DFT results

trigonal TiSi3C4 (11-20) (P3m1), film thickness 6.3 Å by GGA-PBEsol -> electron affinity (EA) 3.88 eV
SnSiO4 (Cmmm), (010) surface, 6.4 Å film by DFT-LDA -> electron affinity (EA) 6.02 eV
orthorhombic ZrTiO4 (zirconium titanate) (Pmn21), (100) slab, film thickness 5.8 Å by GGA-PBEsol -> electron affinity (EA) 3.47 eV
Pt4Se7Te (Cm), sheet, 1 layer by PBE+D3(BJ) (remark: doubtful) -> electron affinity (EA) 4.81 eV